r²SCAN predicts that AgMgRbTe$_2$ in #119 (uniaxially strained by -0.5% along [001]) has a lattice parameter a of 4.555 Å, a lattice parameter c of 15.52 Å, a mass density of 4.877 g/cm3, a mean NN distance of 3.062 Å, a distance from tellurium to the closest atom in its first coordination shell of 2.858 Å and a distance from Te to its farthest first-shell neighbor of 2.858 Å.

PBEsol predicts that Ta$_2$LiNaS$_4$ in #164 has a wavenumber of the lowest-lying optical phonon at the Brillouin zone centre (negative if imaginary) of 45.70 1/cm, a directionally averaged lattice thermal conductivity κ$_L$ at 300 K of 13.59 W/(m·K), a lattice contribution to the thermal conductivity normal to the c axis at 300 K of 19.14 W/(m·K), a lattice thermal conductivity parallel to c (300 K) of 2.492 W/(m·K) and an average κ$_L$ at 300 K (isotopically pure) of 13.66 W/(m·K).

HSE06 gives InGa3P2As2 in R3m (+1.12% shear strain between [0001] and [1-100]) a mean NN distance of 2.433 Å, a distance from phosphorus to the closest atom in its first coordination shell of 2.370 Å and a distance from P to its farthest first-shell neighbor of 2.549 Å.

HSE06 predicts that Rh2CuAl4 in P4/mmm (remark: doubtful) has a mean density of states in a window of roughly ±0.2 eV centred on E$_F$ of 0.344 states/eV per atom.

optB88-vdW gives PdNiVTi$_5$ in #25 a mean density of states in a window of roughly ±0.2 eV centred on E$_F$ of 1.175 states/eV per atom.

HISS+SOC gives AgVSi$_2$ in #123 a volume of 14.5 Å³ per atom.

PBEsol gives AlInSe$_2$ in #62 a wavenumber of the lowest-lying optical phonon at the Brillouin zone centre (negative if imaginary) of 25.97 1/cm.

PET-OMat-S (machine-learned potential) predicts that InGa3P2Sb2 in P3m1 (+3% biaxial strain in the (0001) plane, other dimensions held) has a wavenumber of the lowest-lying optical phonon at the Brillouin zone centre (negative if imaginary) of 37.12 1/cm.